Simulation summary

Within r²SCAN, a neutral N interstitial in HfWZn4 (space group F-43m) (24-atom cell) is found to have a density of states within about 0.4 eV of the Fermi level of 0.376 states/eV per atom.
Within TM, the neutral point defect Ti_i in hexagonal Ti5Co3 (space group P6_3/mcm) (32-atom cell) is found to have a density of states within about 0.4 eV of the Fermi level of 0.962 states/eV per atom.
monoclinic Ti2N2Se (space group C2/m) was studied in PBEsol, where its density of states within about 0.4 eV of the Fermi level equals 0.173 states/eV per atom.
Within r2SCAN+rVV10, the neutral point defect Li_i in orthorhombic LaNiO3 (space group Imma) (40-atom cell) is found to have a density of states within about 0.4 eV of the Fermi level of 0.116 states/eV per atom, a spin polarisation near the Fermi level of 94.78 %, a net spin moment of the cell of 9 μB and a largest spin moment on one atom of 1.156 μB.
A neutral N vacancy (site 4 of 5) in TaNb3VN5 (space group P3m1) (40-atom cell) was studied in r²SCAN, where its density of states within about 0.4 eV of the Fermi level equals 0.190 states/eV per atom.
Within PBEsol, rhombohedral Au3AgSn3 (space group R-3) is found to have a density of states within about 0.4 eV of the Fermi level of 0.347 states/eV per atom, a shear modulus (Hill average) of 10.74 GPa, a Young's modulus (Hill average) of 30.57 GPa, an elastic constant C11 of 100.4 GPa, an elastic constant C12 of 71.63 GPa and an elastic constant C13 of 39.09 GPa.
The neutral point defect V_N in antiperovskite Ca3GeN (35-atom cell) was studied in vdW-DF3-opt2, where its density of states within about 0.4 eV of the Fermi level equals 0.638 states/eV per atom.
The neutral point defect V_S (next to 2 Ta and 1 W) in orthorhombic TaWS4 (space group Pmmn) (24-atom cell) was studied in rVV10, where its density of states within about 0.4 eV of the Fermi level equals 0.417 states/eV per atom.